Computed values

rock-salt TiN (space group Fm-3m), (110) surface, 4.5 Å film / PBE / mean density of states in a window of roughly ±0.2 eV centred on EF 0.525 states/eV per atom
CoNi₃Si₈ (space group #221), gallium atom occupying a silicon lattice site, on 1 of 16 sublattice sites / PBE / mean density of states in a window of roughly ±0.4 eV centred on EF 0.211 states/eV per atom
Sc3InAlN5 (space group R3m) / MACE-MPA-0+D3(BJ) (machine-learned potential) / bulk modulus K 214 GPa
Mg2GeO4 (space group Fd-3m), neutral Mg vacancy, 28-atom cell, from the pure elements / PBEsol / formation energy 8.81 eV
Ta2AsP (space group Imm2), (010) surface, 6.7 Å film / optB88-vdW (remark: doubtful: it includes the strain energy of another functional's geometry) / specific surface energy 2.58 J/m²
ZrSn3S8 (space group R-3m) / RPBE / computed width of the largest electronic gap close to EF 0.743 eV / computed E_LUMO − E_HOMO 0.743 eV
L12 PdAu₃ / WC / cell volume per atom 16.7 Å³ per atom
AlCl₃, cadmium atom occupying an aluminum lattice site in a sheet, on 1 of 8 sublattice sites / r2SCAN / total spin magnetic moment of the cell 1 Bohr magnetons / highest spin moment of any atom 0.088 Bohr magnetons
CuAl₂ (space group #164), manganese atom occupying a copper lattice site, on 1 of 9 sublattice sites / PW91 (remark: doubtful) / mean density of states in a window of roughly ±0.4 eV centred on EF 0.331 states/eV per atom
GaAlN₂(010) surface (space group #26), 16.3 Å thick / PBEsol / average nearest-neighbor distance ⟨dNN⟩ 1.880 Å / distance between the top and bottom atomic planes of the slab 14.38 Å / closest atom–atom distance 1.806 Å
Ni₆AuCu₂Sn₃(101̄0) surface (space group #164), 7.3 Å thick / PBE / mean density of states in a window of roughly ±0.2 eV centred on EF 0.703 states/eV per atom
galena (PbS), (001) face, 14.8 Å thick / vdW-DF-C09 (remark: doubtful: it includes the strain energy of another functional's geometry) / specific surface energy 0.47 J/m²
Ta₂W₂Se₅Te₃ (space group #156), neutral hydrogen in an interstitial position, 36 atoms per supercell, pure elements as reference / PBE+D3(BJ) / formation energy -0.99 eV
HfNbTi₂O₈ (space group #35) / PBEsol / lattice constant a 6.623 Å / unit cell dimension b 6.696 Å / c-axis length 6.083 Å
Ni₂GeSi(110) surface (space group #25), 6.9 Å thick / PET-OMat-S (machine-learned potential) / specific surface energy 0.79 J/m²
MnP-type PtSi, palladium atom occupying a platinum lattice site, on 1 of 16 sublattice sites / PBEsol / lattice constant a 5.559 Å / unit cell dimension b 3.613 Å / c-axis length 5.920 Å / mean dopant-site bond length (CN = 10) 2.655 Å / ΔV/V (per-atom volumes) -0.141 %
CdZnS₂(112̄0) surface (space group #156), 7.9 Å thick / revPBE / electron affinity (EA) 3.80 eV
TiTaNbO₆ (space group #12), neutral vacant tantalum site (site 2 of 2), simulation box of 36 atoms / r2SCAN / mean density of states in a window of roughly ±0.4 eV centred on EF 0.172 states/eV per atom
Ba₃GaN₃(0001) surface (space group #176), 8.5 Å thick / LAK / electron affinity (EA) 2.23 eV
Ta₄Nb₄CP₇ (space group #44) / PET-OMat-S (machine-learned potential) / bulk modulus K 195 GPa
Cu3Au-type Pt₃Zn, neutral vacant platinum site, simulation box of 32 atoms / PBEsol / avg. 1NN radial relaxation around the defect (+ outward, − inward) -0.053 Å / maximum host-atom displacement 0.080 Å
MgCd₂Hg₃S₆ (space group #8) / PBEsol+D3(BJ) / mh* (harmonic average over directions) 0.136 mₑ
TaVN₂ (space group #174) / PET-MAD-S 1.6 (machine-learned potential) / formation energy per atom -1.26 eV/atom
Cr3Si (space group Pm-3n), As substituting for Si, 1 in 8 / PET-OMat-S (machine-learned potential) / energy of substitution 0.82 eV